With PBEsol+DMFT, we obtain for CoCu₂Pd₂ (P3m1, #156) (at 16 GPa) a calculated electronic band gap of 0.0 eV.
With r2SCAN+D3(BJ), we obtain for RaGa₂H₆ (R3m, #160) (remark: without LO-TO splitting) a maximum zone-center phonon frequency (no LO-TO splitting) of 1829 cm⁻¹.